formula	case	theory	remark	result
low-density a-InGaZnO4 (ρ = 4.75 g/cm³)	O atom (bonded to 1 In, 1 Ga and 2 Zn; 3.36 Å from the defect) at an O vacancy holding two H (charge +2; as one H on metal and a hydroxyl; the missing O was bonded to 1 Ga and 2 Zn; nearest metals Ga at 1.8 Å, Zn at 2.5 Å, Zn at 2.8 Å, In at 3.1 Å and Ga at 3.7 Å)	r²SCAN	such values missed their lab check; a learned potential made the glass	¹⁷O NMR quadrupolar coupling parameter C_Q 3.08 MHz; ηQ 0.44
aminated monoclinic HfO2(001), with 3.8 bridging NH2 and 3.8 bridging OH per nm², after adsorbing 5.7 HCl per nm²	1.05 nm² cell	HSE06//r²SCAN+rVV10	a rebuilt layer, which a real surface needn't reach; the starting surface has a lower form	valence band edge of the top half of the slab, referenced to the vacuum level -6.80 eV; vacuum-referenced CBM projected on the upper half of the slab -2.29 eV
Si3Ge (space group P-4m2) with 12.5% of the Ge atoms replaced by Ga (1.5×10²¹ cm⁻³)	periodically doped ordered alloy, neutral impurities, r2SCAN cell parameters from before doping, excluding SOC	HSE06 on r²SCAN geometries	not checked against measurements	εv − εF 0.413 eV; E_CBM − EF 1.228 eV
a-Si3N4 with 4.3 NH2/nm² and 4.3 NH/nm²	reaction [CH3O3S]* + Hf(NMe2)4 → NMe2* + [CH3O3S]Hf(NMe2)3 (Hf(NMe2)4 = tetrakis(dimethylamido)hafnium) at a full inhibitor layer of methanesulfonic acid (bound by MeSO3H + NH2* → CH3SO3* + NH3; 3.4 per nm²), less one molecule per cell,, 1.16 nm² surface unit cell, gas-phase pressure of 10 Pa	transition-state theory on optB88-vdW//r²SCAN+rVV10	not checked against measurements; an unconfirmed saddle; its edge-sharing tetrahedra may be unusually reactive; one patch of a glass that a learned potential made; the separated products may be too high; the slab has a lower form; with estimated vibrations	log10 of the site-normalized net reaction rate in s⁻¹ at 150 °C, with competing channels neglected -16.5; log10 of the site-normalized net reaction rate in s⁻¹ at 250 °C, with competing channels neglected -14.8; log10 of the site-normalized net reaction rate in s⁻¹ at 350 °C, with competing channels neglected -13.6
the gas-phase reaction Zn(acac)2(PMe3) → Zn(acac)2 + PMe3	acac: acetylacetonato	PBE0-D3(BJ)	-	initial-state Zn-P bond length for the ligand that is lost 2.401 Å; total Wiberg-Mayer bond order to the dissociating ligand 0.28; relaxed force constant of the cleaved bond, before cleavage 69 N/m; Σq_Bader over the atoms of the leaving ligand, reactant state 0.22 e; non-ZPE-corrected dissociation energy to fragments in their unrelaxed geometries 131 kJ/mol
clean (100) surface of TiN	reaction RuCp2 → C10H9Ru* + H* (by C-H scission, with the H going to the surface's N; RuCp2 = bis(cyclopentadienyl)ruthenium) at a full inhibitor layer of ethanol (bound by EtOH → C2H5O* + ½ H2; 6.7 per nm²), less one molecule per cell,, 1.78 nm² supercell	optB88-vdW//r²SCAN+rVV10	not checked against measurements; a lower path may exist; its electronic state is in doubt	activation barrier relative to the adsorbed state 2.59 eV
polar orthorhombic (Pca21) ZrO2 with In on 12.5% of the cation sites and Ta on 12.5% of the cation sites	stress-free, one quasi-random Zr24In4Ta4O64 cell, uniform polarization reversal through the tetragonal structure	DFT-LDA	the same calculation in r2SCAN+rVV10 missed its lab check; real films switch at far lower fields	theoretical intrinsic coercivity from the steepest slope of the polarization-reversal path, forward 9.4 MV/cm; intrinsic coercive field for backward switching, from the steepest slope of the energy path 13.2 MV/cm
a shorted capacitor of wurtzite AlN (0001) between Mo(110) electrodes	8 cation planes thick, bcc Mo strained to fit the film, abrupt single-domain model, polarized from bottom to top, with one N moved from the film's outermost layer into the electrode at the top interface, one per 42 Å², neutral cell, planes counted from the interface that the polarization points away from	r²SCAN+rVV10	not checked against measurements	mean cation Bader charge q_Bader in cation plane 1 2.38 e; mean cation Bader charge q_Bader in cation plane 2 2.40 e; mean cation Bader charge q_Bader in cation plane 3 2.40 e; mean cation Bader charge q_Bader in cation plane 4 2.40 e; mean cation Bader charge q_Bader in cation plane 5 2.40 e; mean cation Bader charge q_Bader in cation plane 6 2.39 e
amorphous In-Ga oxide (In:Ga = 1:5)	O atom (bonded to 1 In and 2 Ga; 3.62 Å from the defect) at interstitial H (charge +1; as a hydroxyl; nearest metals Ga at 2.3 Å, Ga at 2.4 Å, Ga at 2.5 Å, In at 3.1 Å and In at 3.2 Å)	HSE06 on r²SCAN geometries	such values missed their lab check; a learned potential made the glass	¹⁷O NMR quadrupolar coupling parameter C_Q 5.83 MHz
substitutional Cl at the O site in amorphous Ga2O3	at an O site with original Ga–O bond lengths of 1.86, 1.86 and 1.91 Å, EF at the CBM, referenced to ½Cl2 and ½O2	r²SCAN	a learned potential made the glass; not checked against measurements; one site in one model; the ion has left its site, so it's more like an interstitial near a neutral vacancy; includes a lasting rearrangement of the glass	formation energy at charge -1 3.95 eV
α-cristobalite SiO2(101) with 2.4 OSiMe3 and 2.4 OH per nm²	surface Si atom (bonded to O and 2 C, and to O of the adsorbate; 1.5 Å below the adsorbate-free surface's top heavy atom) beside reacted atomic O (turned into CH3O (with CH3 from the slab, on Si)), coverage 0.61 per nm²	PBEsol ΔSCF on r²SCAN+rVV10 geometries	its lab check passed, but had no case like this; one of several forms of this termination; other products may be lower	Si 2p3/2 XPS peak position on a binding-energy scale zeroed at the adsorbate-free surface's vacuum level and calibrated with one measured line 106.53 eV; Si 2p3/2 BE shift from the substrate signal -1.05 eV
Sc + Rh system (two neutral atoms in free space)	lowest state found, V(r)/(Z_1Z_2e²/4πε_0r)	scalar-relativistic r²SCAN	not checked against measurements	screening function at an interatomic distance of 1.2 Å 0.00304; screening function at an interatomic distance of 1.3 Å 0.00174; screening function at an interatomic distance of 1.4 Å 0.000827; screening function at an interatomic distance of 1.5 Å 0.000208; screening function at an interatomic distance of 1.6 Å -0.000200; screening function at an interatomic distance of 1.8 Å -0.000619